Simulation summary

Crystal	Symmetry	Case	Method	Remark	Result
β-Si3N4(0001) slab terminated by 6.0 NH2 and 6.0 NH per square nanometer of surface	-	I atom (in HfI3; bonded to Hf; accepting an H bond from N; one of 3 alike) of the adsorbed product of the step N-H* + HfI4 → N-HfI3* + HI, surface coverage 0.67 nm⁻²	r²SCAN on r²SCAN+rVV10 geometries	the product may have lower forms	ground-state QTAIM charge of I -0.62 e; final-state Bader charge of I, including the core-hole charge 0.08 e; Bader electrons gained by the adsorbate upon core-hole creation (overestimates the charge transfer) 0.22; highest minus lowest initial-state I 3d5/2 core-level shift (CLS) among like atoms 0.53 eV
gas-phase dissociation PHMe → PMe + H	-	-	ωB97M-V//ωB97X-D3(BJ)	not checked against measurements	dissociation energy at 0 K 3.23 eV
Ba3Sn2O7	I4/mmm	-	r²SCAN+rVV10 with PBEsol's Born charges and ε∞	-	static k value (at 0 K) 17.1
bare Co(0001) surface	-	reaction HfCp(NMe2)3 → C11H22HfN3* + H* (by C-H scission; HfCp(NMe2)3 = (cyclopentadienyl)tris(dimethylamido)hafnium), supercell area of 0.84 nm²	r²SCAN+rVV10	not checked against measurements	ΔE_rxn (separated reactants → adsorbed products) -1.78 eV
initially bare Ni(100), after adsorbing 4.2 N per nm²	-	reaction N(g) → N(surface), 0.96 nm² cell	RPBE//r²SCAN+rVV10	r2SCAN+rVV10 missed its lab check; its electronic state is in doubt	mean reaction energy between zero coverage and this coverage -5.63 eV
otherwise clean GaAs(110)	-	reaction H2(g) + CH3* → H* + CH4(g) (exchange with a surface group; the molecule's H atom bonds to the surface group's C atom, and the rest of the molecule stays on the surface) at a surface Ga atom, a neighbouring As bears H, 1.35 nm² cell	transition-state theory on r²SCAN+rVV10	not checked against measurements	log10 of the reaction rate per free site in s⁻¹ from the gas at 1 Torr and 400 °C -6.2; log10 of the reaction rate per free site in s⁻¹ from the gas at 1 Torr and 550 °C -4.5; log10 of the reaction rate per free site in s⁻¹ from the gas at 1 Torr and 700 °C -3.3
bare Mo(110) surface	-	reaction Cl* + AlMe2* → AlMe2Cl (ligand's removal by a reducing agent's fragment; following AlMe2Cl → AlMe2* + Cl*; the grafted Al is bonded to three Mo of the surface), surface supercell of 1.12 nm²	r²SCAN+rVV10	-	lower bound on the TS imaginary frequency 31 cm^-1
gaseous C5Me5H	-	name: pentamethylcyclopentadiene	ωB97X-D3(BJ)	-	minimum bond length d_min(C–H) 1.099 Å; longest C–H bond distance 1.109 Å; shortest C–C bond distance 1.352 Å; greatest internuclear distance between two C atoms bonded to each other 1.534 Å